Calculated properties

| Crystal | Space group | Theory | Remark | Total magnetic moment per atom [μB/atom] |
|---|---|---|---|---|
| NbNa2N2 | R-3m | r2SCAN+rVV10 | - | 0.0 |
| Ga8CoZr2 | P4/mmm | r²SCAN | - | 0.0 |
| Be4S5 | C2/c | r²SCAN | - | 0.0 |
| NbTiKO5 | Pnma | HSE06+D3 | - | 0.0 |
| MoCrO4 | Cmmm | r²SCAN | - | 0.0 |
| Ba9Si12O15C6N20 | P1 | PBE0 | - | 0.0 |
| Ge5P12Se5 | Pm | vdW-DF-cx | - | 0.0 |
| CuSi2N3 | Cmc21 | HSE06 | - | 0.0 |
| Sb3O5F4 | C2/c | r2SCAN+rVV10 | - | 0.0 |
| Cu2Pd4S | P4/mmm | r²SCAN | - | 0.0 |
| Ruddlesden-Popper Al2La2SrO7 | - | r²SCAN | - | 0.0 |
| InGa2AlBi2Sb2 | R3m | r²SCAN | - | 0.0 |
| CuLa2SiAs | P63/mmc | r²SCAN | - | 0.0 |
| Hf(CN2)2 | Pnnm | r2SCAN+rVV10 | - | 0.0 |
| TiSi5O12 | C2 | r²SCAN | - | 0.0 |
| ordered W0.5Mo0.5O3 | Pm | r2SCAN+rVV10 | - | 0.0 |
| Lu4SiAsSe2 | P2/m | r²SCAN | - | 0.0 |
| VH2 | I4/mmm | r²SCAN | - | 0.0 |
| Zn2MgAs2 | P-3m1 | r2SCAN+rVV10 | - | 0.0 |
| Mg2TeI2 | R3m | HSE06+D3 | - | 0.0 |
| ErBO3 | R-3c | r²SCAN | 4f moments left out | 0.0 |
| Zr4LiS7 | R3m | r2SCAN+rVV10 | - | 0.0 |
| IrBaLiF6 | P-31c | r²SCAN | - | 0.0 |
| BaCoS2O8 | P4/ncc | r2SCAN+U | the magnetic order is undecided | 0.0 |